Calculated properties

When antiperovskite ZnCo<sub>3</sub>C (spins alternating (111) planes) is calculated with GGA-PBEsol, the calculated energy gap is 0.00 eV. We ran HSE06@PBE on cubic barium zirconate in Pm-3m (-0.5% uniaxial strain along [111]) and found that its calculated energy gap is 4.94 eV. In experiments on unstrained BaZrO3 (cubic perovskite, Pm-3m), the band gap is 5.3 eV. We ran HSE06@PBE on orthorhombic germanium monoxide (GeO) in Cmce and found that its calculated energy gap is 2.68 eV. When Tl2In2IClBr2 in P4mm is calculated with GGA-PBE, the calculated energy gap is 1.54 eV. We ran HSE on tetragonal Al<sub>5</sub>P<sub>3</sub>As<sub>2</sub> in I-4m2 (on the lattice of Ga5P3As2) and found that its calculated energy gap is 2.17 eV. We ran GGA-PBEsol on tetragonal TiAlN<sub>2</sub> in P4/mmm and found that its calculated energy gap is 0.00 eV. When trigonal GeBi<sub>3</sub>SbS<sub>7</sub> in P3m1 is calculated with HSE03, the calculated energy gap is 0.89 eV. When monoclinic Ge<sub>3</sub>Si<sub>3</sub>N<sub>8</sub> in C2 (+1% biaxial strain in the (010) plane) is calculated with HSE06@PBE, the calculated energy gap is 4.11 eV. We ran PBE0 on Cs2TiF6 in P-3m1 (+1.5% biaxial strain in the (0001) plane, other dimensions held) and found that its calculated energy gap is 7.95 eV. We ran GGA-PBE on tetragonal Cs<sub>2</sub>AgBiIBr<sub>5</sub> in I4mm (at 4 GPa) and found that its calculated energy gap is 0.92 eV. We ran HSE on Pt2CdSe3 in P-3m1 and found that its calculated energy gap is 0.00 eV. We ran GGA-PBEsol on monoclinic ScGaO<sub>3</sub> in C2/m (on the lattice of GdGaO3) and found that its calculated energy gap is 2.69 eV. When cubic PTO (PbTiO<sub>3</sub>) in Pm-3m (on the lattice of PbZrO3) is calculated with GGA-PBE, the calculated energy gap is 1.52 eV. We ran PBE+D3(BJ) on tetragonal MgSn<sub>2</sub>ZnO<sub>4</sub> in I4mm and found that its calculated energy gap is 1.51 eV. We ran HSE06@PBE on hexagonal La<sub>2</sub>BiAlO<sub>6</sub> in P-6m2 and found that its calculated energy gap is 3.18 eV. When tetragonal MnNi<sub>3</sub>Al<sub>2</sub> in P4/mmm (-2.25% uniaxial strain along [100]) is calculated with DFT-LDA, the calculated energy gap is 0.00 eV.